First-principles data

- In2GaAlSbAs3 (P1): r²SCAN+SOC (remark: doubtful: it includes the strain energy of another functional's geometry) energy of mixing from In2GaAlAs4 and In2GaAlSb4 in the I-4 structure 16.70 meV/atom
- In2GaAlSb2As2 (P1): r²SCAN+SOC (remark: doubtful: it includes the strain energy of another functional's geometry) energy of mixing from In2GaAlAs4 and In2GaAlSb4 in the I-4 structure 15.00 meV/atom